{"formula": "acetic acid adsorbed on GaN(0001), with H on three in four of the top Ga atoms", "case": "intact molecule, surface coverage 0.95 nm^-2", "xc": "HSE06-D3//r2SCAN+rVV10", "remark": "not checked against measurements; the slab has an unscreened polarization field; at best metastable, as a reacted form is lower in r2SCAN+rVV10", "adsorption energy (negative if bound) [eV]": -1.64}
{"formula": "the aqueous cleavage of the Si-O bond of Si(OH)2-O in the ring Si(OH)2O(SiH2O) (a cluster model of strained SiO2) by water", "case": "3 further explicit waters, in pure water, associative path", "xc": "r2SCAN-D4/SMD//B3LYP-D4", "remark": "this method missed its lab check; no saddle was found, so a constrained structure stands in for it", "Gibbs energy of the third transition state relative to the separated reactants (Si-O breaks, 25 °C) [kJ/mol]": 18.2}
{"formula": "sinoite (Si₂N₂O)", "case": "N_O-N_O associate, q = -1, S = 1/2, approximate Cs symmetry", "xc": "DD-PBE0 on HSE06 geometries", "remark": "this charge is never the stable one", "net spin on all the N atoms [electrons]": 0.98, "net spin on all the O atoms [electrons]": 0.01, "net spin on all the Si atoms [electrons]": 0.01}
{"formula": "Ta₂AlC", "sg": "P6₃/mmc", "case": "interstitial Cd (Cdᵢ) diffusion", "xc": "RPBE on r2SCAN geometries", "remark": "not checked against measurements", "migration barrier (within the (001) plane) [eV]": 0.22, "upper bound on the migration barrier (in all three dimensions) [eV]": 10.84, "solution energy at the highest saddle (against bulk Cd) [eV]": 3.40}